Simulation summary

Compound & System & Method & Remark & Result \\
\hline
clean (111) facet of Cu & inhibitor layer of phenylphosphonic acid (bound by PhPO3H2 → PC6H6O3* + ½ H2), surface cell area 1.48 nm² & RPBE//r2SCAN+rVV10 & r2SCAN+rVV10 missed its lab check on layers' densities and losses & saturation coverage, until sites run out or further molecules gain over 1.2 eV less than the first 4.0 molecules per nm² \\
the gas-phase dissociation RuOBr3⁺ → RuOBr2 + Br⁺ & - & ωB97M-V//ωB97X-D3(BJ) & not checked against measurements; a ground state's spin is unsure & reaction energy for dissociation at 0 K 3.83 eV \\
gaseous IrF3(NH2) & name: amidotrifluoroiridium & PBE0-D3(BJ)//ωB97X-D3(BJ) & not checked against measurements; a ground state's spin is unsure & AIE 10.21 eV \\
(11$\bar{2}$0) facet of α-AlF$_3$ & reaction Al* + 3 F* + 3 Hhfac(g) → Al vacancy + Al(hfac)3(g) + 3 HF(g) at a top Al atom (originally bonded to 5 F), 1.39 nm² supercell & HSE06-D3(BJ)//r2SCAN+rVV10 & r2SCAN+rVV10 missed its lab check on which materials etch & net reaction energy per atom removed 2.44 eV \\